Computed values

DFT (r2SCAN) run on Ga-Zn-O in the amorphous phase (Ga:Zn at. ratio 2:1), O atom (bonded to 2 Ga and 1 Zn; 3.46 Å from the defect) at interstitial H (charge -1; as H on metal; nearest metals Ga at 1.6 Å, Zn at 1.8 Å, Ga at 2.9 Å, Ga at 3.2 Å and Zn at 3.2 Å) (remark: such values missed their lab check; a learned potential made the glass; usually not the lowest form at this charge) finished: ¹⁷O quadrupole coupling C_Q (eQV_zz/h) = 5.14 MHz, η_Q = 0.31
r²SCAN with semicore states run on amorphous In-Ga oxide (In:Ga = 1:2), O atom (bonded to 1 In and 2 Ga at 1.87 to 2.14 Å), defect-free, quenched sample 7 (remark: such values missed their lab check; a learned potential made the glass) finished: ¹⁷O quadrupole coupling C_Q (eQV_zz/h) = 5.67 MHz
DFT (r2SCAN) run on a-InGaZnO (In:Ga:Zn = 1:4:1), O atom (bonded to 3 Ga; 2.78 Å from the defect) at interstitial H (charge +1; as a hydroxyl; nearest metals Ga at 2.3 Å, Ga at 2.4 Å, Ga at 2.7 Å, Ga at 3.0 Å and Ga at 3.0 Å) (remark: such values missed their lab check; a learned potential made the glass) finished: ¹⁷O quadrupole coupling C_Q (eQV_zz/h) = 4.28 MHz, η_Q = 0.47
r²SCAN with semicore states run on a-InGaZnO (In:Ga:Zn = 3:1:1), O atom (bonded to 1 In and 2 Ga at 1.86 to 2.05 Å), sample 7, generated by quenching, no defect introduced (remark: such values missed their lab check; a learned potential made the glass) finished: ¹⁷O quadrupole coupling C_Q (eQV_zz/h) = 6.07 MHz
HSE06 on r²SCAN geometries run on In-Zn-O in the amorphous phase (In:Zn at. ratio 1:3), O atom (bonded to 1 In and 3 Zn; 2.17 Å from the defect) at an O vacancy holding one H (charge +1; as H on metal; the missing O was bonded to 1 In and 3 Zn; nearest metals In at 1.8 Å, Zn at 2.1 Å, Zn at 2.2 Å, Zn at 2.2 Å and In at 3.3 Å) (remark: such values missed their lab check; a learned potential made the glass) finished: ¹⁷O quadrupole coupling C_Q (eQV_zz/h) = -2.02 MHz
DFT (r2SCAN) run on a-InGaZnO (In:Ga:Zn = 1:2:1), O atom (bonded to 2 In and 1 Zn; 3.14 Å from the defect) at interstitial H (charge -1; as H on metal; nearest metals Zn at 1.7 Å, Ga at 1.9 Å, Zn at 2.4 Å, Ga at 2.5 Å and In at 3.4 Å) (remark: such values missed their lab check; a learned potential made the glass; usually not the lowest form at this charge) finished: ¹⁷O quadrupole coupling C_Q (eQV_zz/h) = -3.90 MHz, η_Q = 0.88
HSE06 on r²SCAN geometries run on a-InGaZnO (In:Ga:Zn = 3:2:1), O atom (bonded to 3 In and 1 Zn; 2.29 Å from the defect) at interstitial H (charge +1; as a hydroxyl; nearest metals Zn at 2.3 Å, Ga at 2.4 Å, In at 2.6 Å, Ga at 3.0 Å and In at 3.0 Å) (remark: such values missed their lab check; a learned potential made the glass) finished: ¹⁷O quadrupole coupling C_Q (eQV_zz/h) = 3.16 MHz
DFT (r2SCAN) run on amorphous In-Ga-Zn oxide (In:Ga:Zn = 1:3:2), O atom (bonded to 1 In and 2 Ga; 2.93 Å from the defect) at an O vacancy (charge 0; the missing O was bonded to 2 Ga and 1 Zn; nearest metals Ga at 1.5 Å, Ga at 1.5 Å, Zn at 2.0 Å, Ga at 2.9 Å and Zn at 3.5 Å) (remark: such values missed their lab check; a learned potential made the glass) finished: ¹⁷O quadrupole coupling C_Q (eQV_zz/h) = 4.54 MHz, η_Q = 0.23
r²SCAN with semicore states run on amorphous In-Zn oxide (In:Zn = 5:1), O atom (bonded to 4 In at 2.15 to 2.25 Å), defect-free, quenched sample 6 (remark: such values missed their lab check; a learned potential made the glass) finished: ¹⁷O quadrupole coupling C_Q (eQV_zz/h) = -1.66 MHz
r²SCAN with semicore states run on In-Ga-O in the amorphous phase (In:Ga at. ratio 2:1), O atom (bonded to 3 In and 1 Ga at 1.90 to 2.30 Å), sample 5, generated by quenching, no defect introduced (remark: such values missed their lab check; a learned potential made the glass) finished: ¹⁷O quadrupole coupling C_Q (eQV_zz/h) = 3.25 MHz
LAK on r²SCAN geometries run on Ga-Zn-O in the amorphous phase (Ga:Zn at. ratio 5:1), O atom (bonded to 1 Ga and 2 Zn at 1.83 to 1.99 Å), sample 3, generated by quenching, no defect introduced (remark: such values missed their lab check; a learned potential made the glass) finished: ¹⁷O quadrupole coupling C_Q (eQV_zz/h) = 5.31 MHz
LAK on r²SCAN geometries run on a-InGaZnO (In:Ga:Zn = 2:3:1), O atom (bonded to 1 In and 2 Ga at 1.83 to 2.18 Å) (the lower in coupling of 2 such), sample 7, generated by quenching, no defect introduced (remark: such values missed their lab check; a learned potential made the glass) finished: ¹⁷O quadrupole coupling C_Q (eQV_zz/h) = 2.84 MHz